Computed values

HfO2 (Pca21), C on O's site next to interstitial H, charge 0, spin 1/2, on the O site with 3 Hf at a mean 2.10 Å, about C1 symmetry, nucleus: C with 1 H at 1.10 Å and 3 Hf at 2.14 to 2.29 Å, part of the defect and with the most spin by hybrid DFT (HSE06) (remark: this charge is never the stable one; the electron may be partly the host's own) → smallest-magnitude principal component of the carbon-13 HFC tensor -22.5 MHz, middle principal component of the carbon-13 HFC tensor (ordered by magnitude) -24.4 MHz, principal ¹³C hyperfine coupling constant of largest magnitude 165 MHz, core polarisation term of the ¹³C isotropic HFCC -70.8 MHz
cubic diamond (C), substitutional sulfur, charge -1, spin 1/2, about C2v symmetry, nucleus: C with 4 C at 1.52 to 1.55 Å, 2.54 Å from the atom with the most spin, mean of 2 alike by hybrid DFT (HSE06) (remark: probably depends on the cell's size) → smallest-magnitude principal component of the carbon-13 HFC tensor 24.4 MHz, middle principal component of the carbon-13 HFC tensor (ordered by magnitude) 24.9 MHz, principal ¹³C hyperfine coupling constant of largest magnitude 26.6 MHz, core polarisation term of the ¹³C isotropic HFCC 1.22 MHz
diamond-cubic Ge (Fd-3m), carbon interstitial defect, at the measured lattice, charge +1, spin 1/2, about C2v symmetry, nucleus: C with 3 Ge at 1.86 to 1.95 Å, part of the defect and with the most spin by hybrid DFT (HSE06) → smallest-magnitude principal component of the carbon-13 HFC tensor 32.4 MHz, middle principal component of the carbon-13 HFC tensor (ordered by magnitude) 32.8 MHz, principal ¹³C hyperfine coupling constant of largest magnitude 208 MHz, core polarisation term of the ¹³C isotropic HFCC -70.1 MHz
4H-SiC, silver substituting for silicon, 4H polytype, charge -1, spin 1, on the hexagonal site of Si, about C3v symmetry, nucleus: C with 3 Si at 1.80 to 1.81 Å and 1 Ag at 2.13 Å, 3.53 Å from the atom with the most spin by hybrid DFT (HSE06) → smallest-magnitude principal component of the carbon-13 HFC tensor -3.02 MHz, middle principal component of the carbon-13 HFC tensor (ordered by magnitude) -3.02 MHz, principal ¹³C hyperfine coupling constant of largest magnitude -5.26 MHz, core polarisation term of the ¹³C isotropic HFCC -0.91 MHz
monoclinic ZrO2 (P2_1/c), magnesium–carbon defect pair (Mg(Zr)–C(O)), charge -1, spin 1/2, on the O site with 3 Zr at a mean 2.09 Å, about C1 symmetry, nucleus: C with 1 O at 1.40 Å, 3 Zr at 2.27 to 2.61 Å and 1 Mg at 2.50 Å, part of the defect and with the most spin by hybrid DFT (HSE06) (remark: this charge is never the stable one) → smallest-magnitude principal component of the carbon-13 HFC tensor -11.2 MHz, middle principal component of the carbon-13 HFC tensor (ordered by magnitude) -19.0 MHz, principal ¹³C hyperfine coupling constant of largest magnitude 147 MHz, core polarisation term of the ¹³C isotropic HFCC -62.1 MHz